Within HSE06 on r²SCAN geometries, an O atom (bonded to 1 In and 2 Ga; 3.84 Å from the defect) at an O vacancy (charge 0; the missing O was bonded to 3 In and 1 Zn; nearest metals In at 2.2 Å, In at 2.3 Å, Zn at 2.4 Å, Zn at 3.2 Å and Zn at 3.2 Å) in amorphous In-Ga-Zn-O (In:Ga:Zn = 2:1:3) (remark: such values missed their lab check; a learned potential made the glass; it may ionize in a larger cell; includes a lasting rearrangement of the glass) is found to have a ¹⁷O QCC (C_Q) of 5.57 MHz.
The recoil ejection of W from the surface of H-modified W(110) (3.5 H nm⁻² added to the bare surface) (kick along the outward normal to the W atom, which has 10 W-W and 1 W-H bonds to the surface and lies 1.06 Å below the highest atom, 0.85 nm² cell at 0 K) was studied in r²SCAN molecular dynamics (remark: this method missed its lab check on differences between elements' cohesive energies; the free atom's calculated spin isn't the real one's; it passes close to another atom), where its recoil energy threshold equals 10.8 eV and its recoil-threshold to frozen-atom-removal energy ratio equals 1.07.
Mo on Al's site in wurtzite AlN (space group P63mc) (net spin 1 μB at charge +2 and 2 μB at charge +1) was studied in r2SCAN, where its ΔQ (+2/+1) equals 1.01 amu^½ Å and its ΔR_max between charge states +2 and +1 equals 0.08 angstrom.
Within LAK on r²SCAN geometries, an O atom (bonded to 1 Ga and 2 Zn; 2.80 Å from the defect) at an O vacancy holding two H (charge 0; as two H on metals; the missing O was bonded to 1 Ga and 2 Zn; nearest metals Ga at 1.8 Å, Zn at 2.0 Å, Zn at 2.1 Å, Zn at 2.8 Å and Zn at 3.7 Å) in amorphous Ga-Zn oxide (Ga:Zn = 1:1) (remark: such values missed their lab check; a learned potential made the glass) is found to have a ¹⁷O QCC (C_Q) of 4.76 MHz.
boundary diffusion of interstitial B along the [1-10]-axis Σ3 (112) symmetric tilt grain boundary in CsCl-type RhAl was studied in r2SCAN (remark: not checked against measurements), where its E_seg relative to the same defect in bulk RhAl (negative = bound) equals -2.22 eV.
Germanium impurity atoms dissolved in NbN (space group P-6m2) (rich limits set by the pure elements or spontaneous vacancies, ignoring other compounds) was studied in RPBE on r²SCAN geometries (remark: the same calculation in r2SCAN missed its lab check; this route is in doubt), where its activation energy for N-vacancy-mediated diffusion at equilibrium under Nb-rich conditions, referenced to the most stable site equals 4.99 eV and its activation energy for N-vacancy-mediated diffusion at equilibrium under N-rich conditions, referenced to the most stable site equals 10.25 eV.
Within r²SCAN+rVV10, the reaction Sn-O + NH3 → Sn-NH2 + H-O of one molecule with one Sn-O bond in amorphous-phase ZnSnO3 (at one 1.96 Å bond picked for a low transition state, with the attacked Sn bonded to 5 O, and the leaving O to 1 Sn and 2 Zn at angles of 110° and 112° to the bond, in the product) (remark: a learned potential made the glass; other bonds change too; the attacked bond doesn't fully break) is found to have a Bader charge on the attacked Sn atom of 2.47 e, a Bader effective charge of the departing O atom of -1.30 e, a net Bader charge on the reacting molecule's N of -1.39 e and a q_Bader(transferred H) of 0.62 e.
Within r2SCAN, Pt on Si's site next to Te on Si's site in diamond cubic Si (space group Fd-3m) (net spin 1 μB at charge +1 and 0 μB at charge 0) (remark: the spin is unsure; this method missed its lab check) is found to have a (+/0) thermodynamic transition level above the valence band edge of 0.44 eV and a donor ionization energy (+/0) of 0.33 eV.
Within HSE06, As in an interstitial position (As(i)) in wurtzite BeO (space group P6_3mc) (charge +3) is found to have a minimum principal value of the onsite force-constant tensor Φ_ii of the arsenic atom of 29.4 eV/Å², an on-site force constant of As along the intermediate principal axis of 30.3 eV/Å² and an As self-force constant along the stiffest principal axis of 39.9 eV/Å².
An O atom (bonded to 2 In and 1 Ga; 2.29 Å from the defect) at interstitial H (charge -1; as a hydroxyl; nearest metals Ga at 2.5 Å, Ga at 2.7 Å, In at 2.7 Å, In at 2.7 Å and Zn at 2.8 Å) in amorphous In-Ga-Zn-O (In:Ga:Zn = 1:4:1) was studied in LAK on r²SCAN geometries (remark: such values missed their lab check; a learned potential made the glass; metals trap two of the electrons, and in HSE06 such forms are almost never as stable as charge +1; includes a lasting rearrangement of the glass), where its ¹⁷O QCC (C_Q) equals 5.31 MHz.
An O interstitial adjacent to In-site W (O(i)–W(In)) in bixbyite In2O3 (in its lowest form at each charge) was studied in HSE06 (remark: not checked against measurements), where its lowest principal value of the defect elastic dipole, q = +3, Fermi energy at the valence-band maximum (expansion positive) equals 4.8 eV, its intermediate principal value of the force dipole tensor (elastic dipole, positive for dilation of the crystal) in the +3 charge state, E_F at the valence band top equals 8.3 eV and its largest elastic dipole eigenvalue at charge +3, Fermi energy at the valence-band maximum (positive if the lattice expands) equals 10.9 eV.
Within PBEsol on r²SCAN geometries, one impact of a neutral 15 eV Ar atom on amorphous SiO2 with 4.1 Si-CH3 per nm² (incident along the normal, aimed at a point 0.1 Å from the highest Si atom, on a line that passes 1.28 Å from H 1.7 Å above the top and 1.40 Å from C 0.8 Å above the top, slab at 0 K, at the moment of the greatest force on the projectile) (remark: not checked against measurements; one trajectory, not a mean; a learned potential made the glass) is found to have a potential energy relative to the slab at rest and the projectile at infinity of 7.85 eV.
The reaction Bi (adatom) + P (top layer) → Bi (top layer) + P (adatom) (incorporation of an adatom) on bare InP(110) (1.47 nm² cell) was studied in HSE06-D3(BJ)//r²SCAN+rVV10 (remark: not checked against measurements), where its incorporation energy E_inc, negative for favourable incorporation equals 0.54 eV.
the elementary step AlH2Cl* → AlHCl* + H* on the Al/Cu-terminated θ-CuAl2(101) surface was studied in RPBE//rev-vdW-DF2 (remark: this method puts whole depositions too far uphill), where its ΔE_rxn (species adsorbed separately) equals -0.19 eV.
Within transition-state theory with Eckart tunneling on PW6B95-D3(BJ)//ωB97X-D3(BJ), the gas-phase ligand exchange TaH3Cp2 + Al(CH3)3 → TaH3(CH3)Cp + Al(CH3)2Cp (remark: not checked against measurements) is found to have a log10 k_HPL at 100 °C (k in cm³/molecule/s) of -36.0, a log10 k_HPL at 200 °C (k in cm³/molecule/s) of -31.7, a log10 k_HPL at 300 °C (k in cm³/molecule/s) of -28.8 and a log10 k_HPL at 400 °C (k in cm³/molecule/s) of -26.8.
Within r²SCAN+rVV10 with HSE06 band edges, C on As's site in Al4Sb3As (space group P-43m) (an ordered alloy, in the growth that favours it most, with chemical potentials relative to the elements of 0 eV for C and -0.82 eV for As) (remark: not checked against measurements) is found to have an E_f(q = 0, E_F = E_VBM) of 2.12 eV, an E_f(q = -1, E_F = E_VBM) of 2.20 eV and a defect formation energy E^f for a mid-gap Fermi level of 1.49 eV.
beryllium-doped ZrO2 in the polar Pca2_1 phase, Be on 3.12% of cation sites with compensating V_O on 1.56% of O sites (clamped to the polar phase's (001) plane at -2% biaxial strain, in its own lowest orientation, one quasi-random Zr31BeO63 cell) was studied in LDA (remark: not checked against measurements), where its shortest edge length of the pseudo-cubic unit cell equals 4.934 angstrom, its intermediate pseudocubic lattice parameter equals 5.104 angstrom and its longest pseudocubic lattice parameter equals 5.210 angstrom.
Within PBE0-D3(BJ)//ωB97X-D3(BJ), the gas-phase reaction CoCp(CO)2 + Si(OCH3)(OSiH3)3 → Co(CH3O)(CO)2 + Si(OSiH3)3(cyclo[CHCHCHCHCH]) (second reactant: a molecular model of a methoxy group; surface modeled: silica) (remark: not checked against measurements) is found to have a H(TS) − ΣH(isolated starting reactants) at 298 K for step 2 of 2 on the singlet path of 230.3 kJ/mol.
2H-MoS2 (P63/mmc) with C on 2.08% of the S sites (7.7×10²⁰ cm⁻³) (bulk layered crystal, periodic array of neutral dopants, at the undoped r2SCAN+rVV10 lattice, no spin-orbit coupling) was studied in HSE06 on r²SCAN+rVV10 geometries (remark: not checked against measurements), where its relative valence-band velocity after folding correction, at a hole filling of one per dopant equals 0.79, its spectral weight kept by the valence band after unfolding, at the nominal E_F for one hole per dopant equals 84 %, its atom-projected C fraction of the valence band at E_F for a hole density equal to the dopant density equals 1.4 % and its fraction of undoped valence-band states on the atom that the dopant replaces, at E_F for one hole per dopant equals 0.7 %.
sigma-9 (221)[1-10] symmetric tilt grain boundary in bcc Mo containing Pt (one solute atom per 0.89 nm²) was studied in r2SCAN (remark: this method missed its lab check), where its solute segregation energy to the lowest-energy site from a substitutional site in bulk Mo (negative if bound) equals -1.74 eV.
Within LAK on r²SCAN geometries, a Ga atom (bonded to 4 O; 3.83 Å from the defect) at interstitial H (charge -1; as a hydroxyl; nearest metals Ga at 2.4 Å, Zn at 2.5 Å, Zn at 2.6 Å, Zn at 2.6 Å and Ga at 2.7 Å) in amorphous ternary oxide containing gallium and zinc in a mole ratio of 2 to 1 (remark: such values missed their lab check; a learned potential made the glass; metals trap two of the electrons; includes a lasting rearrangement of the glass) is found to have a ⁷¹Ga QCC (C_Q) of 18.3 MHz.
the aqueous cleavage of the Si-O bond of Si(OSiH3)2(SiH3)-OSiH3 (a cluster model of silicon's native oxide) by H3PO4 (3 further explicit waters, etchant at 1 mol/L, associative path) was studied in ωB97M-V/SMD//B3LYP-D4 (remark: this method missed its lab check), where its gas-phase electronic component of the free-energy barrier at 25 °C equals -88.7 kJ/mol, its solvation contribution to the Gibbs free energy of activation (implicit solvent, 25 °C) equals 77.6 kJ/mol, its ΔZPVE term in ΔG‡ (25 °C) equals 15.7 kJ/mol, its thermal enthalpy contribution to the Gibbs free energy of activation at 25 °C equals -7.7 kJ/mol and its entropic barrier −TΔS‡ at 25 °C equals 79.5 kJ/mol.
Within HISS, Cl_i in a-Ga-Zn-O (Ga:Zn = 1:5) (at a site where it rests at charge -1 as a chloride ion, with Cl bonded to Zn at 2.35 Å, Zn at 2.47 Å, Fermi level at the conduction band minimum, against ½Cl2) (remark: a learned potential made the glass; not checked against measurements; one site in one model; includes a lasting rearrangement of the glass) is found to have a formation energy in charge state -1 of -1.11 eV.
Within one-shot HSE06 on r²SCAN+rVV10 orbitals and geometries, an isolated slab with 6 metal-atom layers built from bulk P21/c Hf0.5Zr0.5O2 in the (111) orientation (Hf and Zr in alternate planes, bare, doped with 2 Gd for Hf and 1 O vacancy per 49 Å² cell, dopants in the middle layers) (remark: not checked against measurements) is found to have a solution energy relative to bixbyite Gd2O3 and monoclinic HfO2 of 0.648 eV per Gd.